DFT results

According to Boltzmann equation in the hybrid HSE06, tetragonal AgZn2InS4 (I-4) (temperature: 300, grain: 20) has an average κL at 300 K (HSE06, BTE) of 5.12 W/m-K, a smallest principal value of the HSE06 BTE lattice thermal conductivity tensor at 300 K of 4.95 W/m-K, a max-to-min anisotropy ratio of the phonon thermal conductivity at 300 K from HSE06 BTE calculations of 1.05, a mean relative phonon linewidth at 300 K (BTE, HSE06) of 1.48 %, an off-diagonal share of the lattice thermal conductivity at 300 K in an HSE06 BTE calculation of 1.78 % and an average lattice thermal conductivity at 300 K for a grain size of 20 nm (HSE06) of 1.33 W/m-K.